Calculated properties

FeScCl6 (R3), two-dimensional (2D) nanosheet, 1 monolayer
functional: LAK
maximum spin magnetic moment on a single atom: 4.057 μ_B

Ni2Ta (I4/mmm), Ti_Ta, Ti doping level: 20%
functional: PBE+SOC
D(E) averaged from about 0.4 eV below to about 0.4 eV above E_F: 0.487 states/eV per atom

Al2W3Hf3C4 (P3m1)
functional: PBE
D(E) averaged from about 0.4 eV below to about 0.4 eV above E_F: 0.370 states/eV per atom

CsSrBr2Cl (Pm)
functional: PBEsol
m_e*: 0.37 mₑ

fcc Cu, Zn_Cu, sublattice concentration 1/27
functional: PBEsol
substitution energy E_sub: -0.2 eV

Hf2ZrSe3S3, sheet
functional: SevenNet-l3i5 (machine-learned potential)
average in-plane Young's modulus of the sheet: 56.86 N/m

K2S(111) surface (Fm-3m), t_film = 4.2 Å
functional: TPSS
remark: doubtful: it includes the strain energy of another functional's geometry
surface energy per unit area: 0.2 J/m2

Ba2HfZrO6 (Fm-3m)
functional: PBEsol
cell parameter a: 8.330 Å